DFT results

Task: estimate the DFT (PBEsol) result for Ni3 Pt1 Sc2 in #166.
Answer: formation energy -0.71 eV/atom

Q: What does DFT (PBEsol) give for Al3 Nb2 Pt1 in #156 (remark: without LO-TO splitting)?
A: The highest zone-center phonon frequency is 351 cm-1.

Q: What does DFT (LDA) give for Ca2 Hg1 Te4 Zn1 in #160?
A: The volume is 35.3 Å³/atom.

Q: What does DFT (LDA) give for AcCuF6 in C2/m?
A: The largest spin moment on one atom is 1.039 μB.